Calculations on rhombohedral PbNb2O6 [#146] (ε_biax = +1% in the (0001) plane, all other strains zero) with r²SCAN yield a hole mass (harmonic mean over directions) of 2.365 m_e, an energy relative to the unstrained cell of 1.370 meV/atom and a mean in-plane stress, positive in tension of 1.975 GPa.
With r²SCAN, we obtain for rhombohedral Sc4YN5 [#166] a hole mass (harmonic mean over directions) of 0.355 m_e.
Calculations on monoclinic AuAlCl4 [#12] (pressure: 4 GPa) with PBE+D3(BJ) (remark: doubtful) yield a hole mass (harmonic mean over directions) of 2.401 m_e.
Calculations on orthorhombic Sn2CN4 [#41] with GLLB-SC yield a hole mass (harmonic mean over directions) of 1.090 m_e.
With GGA-PBE, we obtain for rhombohedral ordered K0.5Li0.5Ta0.5Nb0.5O3 [#146] a hole mass (harmonic mean over directions) of 1.597 m_e.
Calculations on orthorhombic Hf3Si3N8 [#44] with GLLB-SC (remark: doubtful) yield a hole mass (harmonic mean over directions) of 0.712 m_e.
With r²SCAN, we obtain for tetragonal Ba2ZrSnO6 [#123] ((001) plane strained biaxially by -1.2%) (remark: doubtful) a hole mass (harmonic mean over directions) of 1.474 m_e.
Calculations on orthorhombic GeF2 [#19] (+4.5% strain along the [001] axis, no transverse cell relaxation) with rev-vdW-DF2 yield a hole mass (harmonic mean over directions) of 2.268 m_e, an energy relative to the unstrained cell of 1.481 meV/atom and a uniaxial stress, positive in tension of 1.207 GPa.
Calculations on Ca3Ga2N4 [C2/c] with GGA-PBE yield a hole mass (harmonic mean over directions) of 0.543 m_e.
Calculations on monoclinic ordered WS1.25Se0.75 [#6] ((001) plane strained biaxially by -1%) with r²SCAN yield a hole mass (harmonic mean over directions) of 0.713 m_e.
Calculations on trigonal Mg2ZnO3 [#164] (uniaxially strained by -0.8% along [1-100]) with GLLB-SC yield a hole mass (harmonic mean over directions) of 1.374 m_e.
Calculations on tetragonal LaNbO4 [#88] ((001) plane strained biaxially by +1%) with GGA-PBEsol (remark: doubtful) yield a hole mass (harmonic mean over directions) of 2.304 m_e.
Calculations on YScTa2O8 [P2] (+1.5% uniaxial strain along [100], other dimensions held) with DFT-LDA (remark: doubtful) yield a hole mass (harmonic mean over directions) of 1.944 m_e and an energy relative to the unstrained cell of 2.126 meV/atom.
Calculations on monoclinic Y2O3 [#11] ((010) plane strained biaxially by -0.75%) with GLLB-SC yield a hole mass (harmonic mean over directions) of 1.387 m_e.
Calculations on cubic ordered Al0.75In0.25N [#221] (pressure: 3 GPa) with GGA-PBE (remark: doubtful) yield a hole mass (harmonic mean over directions) of 0.414 m_e.
With SCAN, we obtain for rhombohedral YAlO3 [#155] (uniaxially strained by -2% along [0001]) (remark: doubtful) a hole mass (harmonic mean over directions) of 1.727 m_e.
Calculations on Na2AgInF6 [Fm-3m] with r²SCAN (remark: doubtful) yield a hole mass (harmonic mean over directions) of 2.070 m_e.
Calculations on BaSrHfTiO6 [Cm] (-1% uniaxial strain along [001]) with r²SCAN (remark: doubtful) yield a hole mass (harmonic mean over directions) of 1.221 m_e.
Calculations on monoclinic ordered InGa0.5Al0.5O3 [#8] (under +2.25% shear between [100] and [010]) with optB88-vdW (remark: doubtful: the differences between the cells may be largely numerical noise or rounding) yield a hole mass (harmonic mean over directions) of 7.418 m_e.
With PBEsol+D3, we obtain for a two-dimensional (2D) nanosheet of Bi2Te3 (remark: doubtful) a hole mass (harmonic mean over directions) of 0.643 m_e.
With GGA-PBE, we obtain for a two-dimensional (2D) nanosheet of SnLaSbTe4 a hole mass (harmonic mean over directions) of 0.292 m_e.
With GGA-PBEsol, we obtain for tetragonal HfGeO4 [#88] (under +4.5% shear between [100] and [001]) (remark: doubtful) a hole mass (harmonic mean over directions) of 1.307 m_e.
With GGA-PBEsol, we obtain for Ta3N5 [Cmcm] (-2% biaxial strain in the (001) plane) a hole mass (harmonic mean over directions) of 0.501 m_e, an energy relative to the unstrained cell of 16.96 meV/atom and a mean in-plane stress, positive in tension of -10.68 GPa.
Calculations on AlGa3N4 [P-43m] (on the lattice of Sc3AlN4) with WC yield a hole mass (harmonic mean over directions) of 0.280 m_e.